First-principles data

Calculations on ZrSb (space group P63/mmc) (no spin) with r2SCAN yield a formation energy of -0.80 eV/atom.